r2SCAN predicts that Re substituting for Ge in thortveitite-type Sc2Ge2O7 in C2/m (1 in 6) has a net spin magnetization integrated over the cell of 1 μ_B.
MS-PBEl gives substitutional Nb on the vanadium site in C15 V₂Ta (1 out of 16) (remark: doubtful: it includes the strain energy of another functional's geometry) an energy of substitution of 0.41 eV.
HISS predicts that substitutional W on the Mo site (8-fold site) in a sheet of MoSTe (1 out of 12) has an ionization energy of 5.67 eV.
r2SCAN+rVV10+SOC gives substitutional vanadium on the Ti site in Al₁₆Rh₇Ti₆ in Fm3̄m, No. 225 (1 out of 6) a density of states within about 0.4 eV of the Fermi energy of 0.447 states/eV per atom.
PBEsol predicts that Bi₃Ti₄Sb in R3, No. 146 has a formation enthalpy of -0.30 eV atom⁻¹.
r2SCAN gives a (110)-oriented ordered TaW₀.₈Mo₀.₂ surface in P4/mmm, No. 123 (9.1 Å slab) a work function φ of 4.81 eV.
BEEF-vdW gives a two-dimensional structure of ZnPS₃ in R3̄, No. 148 (4-layer-thick film) an energy of cleavage of 0.21 J m⁻².
PET-MAD-S 1.6 (machine-learned potential) gives a (101̄0)-oriented NbTa₂ surface in P3̄m1, No. 164 (4.0 Å slab) a surface energy of 2.85 J m⁻².
HSEsol gives the (100) surface of CaHfS3 in Pnma (7.0 Å film) an ionization energy of 6.56 eV.
PBEsol+DMFT gives NiAs-type NiTe in P63/mmc a computed E_gap of 0.00 eV.
DD-r2SCANH gives substitutional As on the S site in CdMgSTe in I2₁2₁2₁, No. 24 (1 out of 8) a computed energy separation between the highest filled and lowest empty states of 1.335 eV, a net spin magnetization integrated over the cell of 1 μ_B and a maximum local spin moment of 0.455 μ_B.
PBEsol+DMFT predicts that AuRh₂Zr₂ in P4/mbm, No. 127 has a largest persistent d-electron local moment in the paramagnet of 0.050 μ_B, a largest instantaneous d-shell moment m_inst of 1.204 μ_B and a quasiparticle mass enhancement factor m*/mb of 1.028.
PET-OMAD-S+D3(BJ) (machine-learned potential) gives a (112̄0)-oriented Al₄InAs₄Sb surface in R3m, No. 160 (4.1 Å slab) a surface energy of 0.81 J m⁻².
r2SCAN gives a (112̄0)-oriented WVNb₂C₃ surface in R3m, No. 160 (4.6 Å slab) a mean nearest-neighbour (NN) spacing of 2.035 Å, a slab thickness between the outermost nuclei of 3.278 Å and a shortest interatomic distance of 1.916 Å.
r2SCAN gives B₆C in R3̄m, No. 166 a density of states within about 0.4 eV of the Fermi energy of 0.148 states/eV per atom.
AM05 predicts that SnSTe in R3m, No. 160 has a density of states within about 0.4 eV of the Fermi energy of 0.299 states/eV per atom.
r2SCAN predicts that a neutral Ga vacancy in NaIn2GaI4 in P2/m (32-atom cell) has an average displacement of first-nearest-neighbor atoms away from the defect site of 0.183 Å and a largest atomic shift in the host crystal of 0.279 Å.
PBEsol gives neutral antisite Nb on the Ta sublattice in Nb₄Ta₂CN₅ in P6̄m2, No. 187 (48 atoms per supercell) a density of states within about 0.4 eV of the Fermi energy of 0.293 states/eV per atom.
WC predicts that Ag substituting for Ir in MoIr3 in P63/mmc (1 in 18) has a density of states within about 0.4 eV of the Fermi energy of 0.675 states/eV per atom.
r2SCAN+SOC predicts that Na substituting for Mo in gamma-MoC in P-6m2 (1 in 18) has a density of states within about 0.4 eV of the Fermi energy of 0.293 states/eV per atom.
PBEsol predicts that the (311) surface of Ag3Te in Pm-3m (7.7 Å film) has a computed min. direct gap of 0.274 eV.
r2SCAN+D3(BJ) predicts that a (112̄0)-oriented Ta₂Hf₂CN₃ surface in P3̄m1, No. 164 (7.7 Å slab) has a density of states within about 0.2 eV of the Fermi energy of 0.454 states/eV per atom.
PBEsol gives Mg₅Ba₂Si₃ in P4mm, No. 99 an average volume per atom of 24.9 Å³ per atom.
TM predicts that a neutral vacancy on the Ru sublattice in RuKO₃ in R3̄, No. 148 (70 atoms per supercell) (remark: doubtful: the cells may differ in a second way, such as a distortion that only some of them made, so their differences needn't come from the stated change) has a density of states within about 0.4 eV of the Fermi energy of 0.407 states/eV per atom.
PBEsol predicts that a (110)-oriented AuLa₃S₆ surface in P1̄, No. 2 (7.1 Å slab) has an EA of 4.40 eV.
HSE06 gives PdHfGe in P6₃mc, No. 186 a density of states within about 0.4 eV of the Fermi energy of 0.203 states/eV per atom.
MS1 gives substitutional Ni on the Al site in beta-aluminum titanate in Cmcm, No. 63 (doped with 8.33% nickel) (remark: doubtful: the result may owe much to the strain of another method's geometry) a maximum local spin moment of 0.902 μ_B.
PET-OMat-S (machine-learned potential) gives TaV2N in C2/m an average volume per atom of 12.5 Å³ per atom.
HSE06 predicts that a (112̄0)-oriented SnGaHf₄N₂ surface in P6̄m2, No. 187 (6.4 Å slab) has a computed E_gap of 0.00 eV.
PBEsol predicts that Ba₄PBiO in I4mm, No. 107 has a computed E_gap of 0.47 eV.
r2SCAN gives substitutional As on the Se site (site 1 of 2) in InScSe₂ in R3m, No. 160 (1 out of 26) an energy of substitution of 1.57 eV.
PBEsol+DMFT predicts that a neutral Sn vacancy in MnCo2Sn in P4/mmm (32-atom cell) has a largest persistent d-electron local moment in the paramagnet of 3.618 μ_B and a largest instantaneous d-shell moment m_inst of 3.754 μ_B.